Calculations on a free-standing Hf0.5Zr0.5O2 slab (parent phase: monoclinic P21/c, orientation: (001), cation layers: 6) (Hf and Zr in alternate planes, 2×1 cell, bare, doped with 2 Dy for Hf and 1 O vacancy per 53 Å² cell, dopants in the outermost cation layer at the face with the lower vacuum level before doping) with one-shot HSE06 on r2SCAN+rVV10 orbitals and geometries (remark: not checked against measurements) yield a solution energy (taking up bixbyite Dy2O3 and giving off monoclinic HfO2) of -0.104 eV per Dy.
Calculations on a free-standing (001) film of 6 cation layers cut from monoclinic (P21/c) HfO2 (2×1 cell, bare, doped with 2 Dy for Hf and 1 O vacancy per 53 Å² cell, dopants in the second cation layer) with one-shot HSE06 on r2SCAN+rVV10 orbitals and geometries (remark: not checked against measurements; includes a lasting rearrangement of the host) yield a solution energy (taking up bixbyite Dy2O3 and giving off monoclinic HfO2) of 0.463 eV per Dy.